First-principles data

WC predicts that a neutral H interstitial in Tl2InBiBr6 in R3 (30-atom cell, from the pure elements) (remark: doubtful: it includes the strain energy of another functional's geometry) has a formation energy E_f of 1.32 eV.

vdW-DF-cx gives a neutral Sb-on-Al antisite (site 2 of 4) in InGaAl4Sb6 in P1 (24-atom cell, from the pure elements) (remark: doubtful: it includes the strain energy of another functional's geometry) a formation energy E_f of 1.60 eV.

rVV10 gives a neutral Nb vacancy (next to 6 Se) in NbMoSSe3 in Pmm2 (24-atom cell, from the pure elements) (remark: doubtful: the cell, or its vacuum, may be too small for this result) a formation energy E_f of 4.34 eV.

BEEF-vdW predicts that a neutral B interstitial in Ta2WSe4Te2 in P3m1 (36-atom cell, from the pure elements) (remark: doubtful: it includes the strain energy of another functional's geometry) has a formation energy E_f of 0.99 eV.

HSE06 gives a neutral In interstitial in BaMg4In8 in C2/m (26-atom cell, from the pure elements) (remark: doubtful: it includes the strain energy of another functional's geometry) a formation energy E_f of 1.81 eV.

SOGGA11 gives a neutral Ge vacancy (site 4 of 5) in Ge5Si in P21 (24-atom cell, Si-rich) (remark: doubtful: it includes the strain energy of another functional's geometry) a formation energy E_f of 2.29 eV.

WC gives a neutral Ga vacancy (next to 4 N) in Ga3N2As in P63mc (48-atom cell, from the pure elements) (remark: doubtful: it includes the strain energy of another functional's geometry) a formation energy E_f of 1.72 eV.

r2SCAN gives a neutral Rh-on-Co antisite defect (site 1 of 2) in RhCo2Ni3Al6 in Amm2 (24-atom cell, from the pure elements) a formation energy E_f of -1.15 eV.

MACE-MPA-0 (machine-learned potential) gives a neutral Cd vacancy in BeCdSe2 in P-4m2 (32-atom cell, from the pure elements) a formation energy E_f of 1.37 eV.

mBEEF gives a neutral Ta vacancy in TaTi5C4Si2 in P-3m1 (48-atom cell, from the pure elements) (remark: doubtful: it includes the strain energy of another functional's geometry) a formation energy E_f of 5.52 eV.

r2SCAN gives a neutral Ir vacancy (site 1 of 2) in CrIr2Rh in I-4m2 (32-atom cell, from the pure elements) a formation energy E_f of 2.22 eV.

r2SCAN gives a neutral Sn-on-Ti antisite in WTi2SnS8 in C2/m (36-atom cell, from the pure elements) a formation energy E_f of 3.21 eV.

PBEsol predicts that a neutral As vacancy in Zr5Si2As in Fmmm (32-atom cell, from the pure elements) has a formation energy E_f of 5.59 eV.

PBEsol predicts that a neutral Ni vacancy (next to 9 Ni and 2 P) in LaNi8P2 in C2/m (33-atom cell, from the pure elements) has a formation energy E_f of 1.37 eV.

rMS-RPBEl predicts that a neutral Si vacancy (next to 6 Ru and 3 Zr) in ZrRuSi in Cc (36-atom cell, from the pure elements) (remark: doubtful: it includes the strain energy of another functional's geometry) has a formation energy E_f of 3.11 eV.

r2SCAN gives a neutral Si vacancy (site 2 of 3) in Zr2CoPt3Si4 in P-4m2 (40-atom cell, from the pure elements) (remark: doubtful: it includes the strain energy of another functional's geometry) a formation energy E_f of 1.74 eV.

PET-OMAD-S+D3(BJ) (machine-learned potential) gives a neutral S interstitial in Hf3S4Se2 in P31m (27-atom cell, from the pure elements) a formation energy E_f of 1.31 eV.

r2SCAN predicts that a neutral Co vacancy (next to 10 Co and 2 V) in VCo7 in Fm-3m (32-atom cell, Co-rich) (remark: doubtful) has a formation energy E_f of 1.76 eV.

rMS-RPBEl gives a neutral Sn vacancy (site 5 of 8) in Sn8Ge2S9Se in P1 (40-atom cell, from the pure elements) (remark: doubtful: it includes the strain energy of another functional's geometry) a formation energy E_f of 0.04 eV.

MACE-MPA-0 (machine-learned potential) predicts that a neutral Cu-on-Mg antisite in Mg3Y3IrAgCu in P3 (27-atom cell, from the pure elements) has a formation energy E_f of 0.35 eV.

SOGGA predicts that neutral B in an interstitial position in Ag2Zn3Al2 in C2/m (28-atom cell, from the pure elements) (remark: doubtful: it includes the strain energy of another functional's geometry) has a formation energy E_f of 1.52 eV.

LDA gives a neutral Cs vacancy in CsGaSe2 in C2/c (32-atom cell, from the pure elements) (remark: doubtful: it includes the strain energy of another functional's geometry) a formation energy E_f of 3.71 eV.

r²SCAN+D4 gives a neutral S vacancy (site 4 of 5) in CdZn5S5Se in Cm (36-atom cell, from the pure elements) a formation energy E_f of 4.20 eV.

r²SCAN+D3(BJ)-ATM predicts that neutral H in an interstitial position in CsScHgF6 in P312 (27-atom cell, from the pure elements) has a formation energy E_f of 0.38 eV.

PBEsol predicts that a neutral Se-on-S antisite defect in ordered PbS0.5Se0.5 in P4/nmm (32-atom cell, from the pure elements) has a formation energy E_f of 0.03 eV.

LDA gives a neutral P-on-Ga antisite defect (site 1 of 2) in InGa2P3 in R3 (24-atom cell, from the pure elements) (remark: doubtful: it includes the strain energy of another functional's geometry) a formation energy E_f of 2.30 eV.

r²SCAN+D3(BJ) gives a neutral F vacancy in HfAsO4F in C2/m (28-atom cell, from the pure elements) (remark: doubtful: it includes the strain energy of another functional's geometry) a formation energy E_f of 5.28 eV.

r2SCAN gives a neutral Sb-on-Rh antisite defect (site 2 of 3) in Sr2Rh4Sn3Sb in P-4m2 (30-atom cell, from the pure elements) a formation energy E_f of 1.32 eV.

HSE06 gives a neutral Ni vacancy in Co3Ni in P63/mmc (24-atom cell, Co-rich) (remark: doubtful: it includes the strain energy of another functional's geometry) a formation energy E_f of 0.37 eV.

PBEsol gives a neutral Ga-on-In antisite in InGa3P2As2 in P3m1 (32-atom cell, from the pure elements) a formation energy E_f of -0.42 eV.

r2SCAN predicts that a neutral Te-on-Sn antisite defect in Tl2MnSnTe4 in I-42m (32-atom cell, from the pure elements) (remark: not the ground state) has a formation energy E_f of 1.69 eV.

HSE06 predicts that a neutral Pd-on-Si antisite defect (site 1 of 3) in Sr2Pt3PdSi4 in P-4m2 (30-atom cell, from the pure elements) (remark: doubtful: it includes the strain energy of another functional's geometry) has a formation energy E_f of 0.69 eV.